First-principles data

r2SCAN+rVV10 run on α-quartz SiO2(0001) (9.7 geminal silanols nm⁻²), gain peak (mostly the symmetric C-H stretch of CH3 bonded to Si) in the infrared difference spectrum (after less before, reacting groups only, field normal to the surface, 20 cm-1 line width) of the step O-H* + SiMe3(NMe2) → O-SiMe3* + HNMe2, A_cell = 1.4 nm² (remark: such values missed their lab check in r2SCAN+rVV10; the product may have lower forms) finished: ω_harm = 3017 cm^-1